Calculated properties

At the r²SCAN's bands with HSE06's correction to the gap (with spin-orbit coupling) level, monoclinic SrSnTe₂ (Pm, #6) (temperature: 300, doping: 20) shows a theoretical bandgap including spin-orbit coupling (negative if the bands overlap) of 0.77 eV. According to r²SCAN's bands with HSE06's correction to the gap (with spin-orbit coupling), Ca3SbN (Pm-3m) (temperature: 300, doping: 20) has a theoretical bandgap including spin-orbit coupling (negative if the bands overlap) of 1.00 eV. At the r²SCAN's bands with HSE06's correction to the gap (with spin-orbit coupling) level, hexagonal molybdenum sulfide selenide (MoSeS) (P-6m2, #187) (temperature: 300, doping: 20) shows a theoretical bandgap including spin-orbit coupling (negative if the bands overlap) of 0.99 eV. At the r²SCAN's bands with HSE06's correction to the gap (with spin-orbit coupling) level, trigonal KZr₂N₃ (P-3m1, #164) (temperature: 300, doping: 20) shows a theoretical bandgap including spin-orbit coupling (negative if the bands overlap) of 2.64 eV.